Calculated properties

When Zr3Ni4Sb2As2 (I-42m) (at 600 K) is calculated with r2SCAN, the force from third-order IFCs as % of that from second-order IFCs at classical thermal displacements is 19, the percentage of the inverse lifetime of heat-carrying phonons due to four-phonon collisions is 8 and the Wigner coherence term as a percentage of total κL is 7.
We ran r2SCAN on Bi4 Ni4 Ti3 (I-42m) (temperature: 300 K) and found that its force from third-order IFCs as % of that from second-order IFCs at classical thermal displacements is 15, its percentage of the inverse lifetime of heat-carrying phonons due to four-phonon collisions is 5 and its Wigner coherence term as a percentage of total κL is 1.
When TlAgZnF6 (P-31c) (at 300 K) is calculated with r2SCAN, the force from third-order IFCs as % of that from second-order IFCs at classical thermal displacements is 26, the percentage of the inverse lifetime of heat-carrying phonons due to four-phonon collisions is 21 and the Wigner coherence term as a percentage of total κL is 38.
We ran r2SCAN on Mg2InPN4 (Pmn21) (at 300 K) and found that its force from third-order IFCs as % of that from second-order IFCs at classical thermal displacements is 13, its percentage of the inverse lifetime of heat-carrying phonons due to four-phonon collisions is 2 and its Wigner coherence term as a percentage of total κL is 1.
We ran r2SCAN on MnIn4SnS8 (R3m) (at 300 K) and found that its force from third-order IFCs as % of that from second-order IFCs at classical thermal displacements is 20, its percentage of the inverse lifetime of heat-carrying phonons due to four-phonon collisions is 6 and its Wigner coherence term as a percentage of total κL is 10.
When Ge3 Nb5 (I4/mcm) (temperature: 600 K) is calculated with r2SCAN, the force from third-order IFCs as % of that from second-order IFCs at classical thermal displacements is 17, the percentage of the inverse lifetime of heat-carrying phonons due to four-phonon collisions is 8 and the Wigner coherence term as a percentage of total κL is 5.
We ran r2SCAN on Ga1 O6 Pd1 Te1 (C2/c) (temperature: 600 K) and found that its force from third-order IFCs as % of that from second-order IFCs at classical thermal displacements is 20, its percentage of the inverse lifetime of heat-carrying phonons due to four-phonon collisions is 6 and its Wigner coherence term as a percentage of total κL is 8.
When As2 Fe1 In1 O8 (I-4m2) (temperature: 300 K) is calculated with r2SCAN+U, the force from third-order IFCs as % of that from second-order IFCs at classical thermal displacements is 14, the percentage of the inverse lifetime of heat-carrying phonons due to four-phonon collisions is 10 and the Wigner coherence term as a percentage of total κL is 16.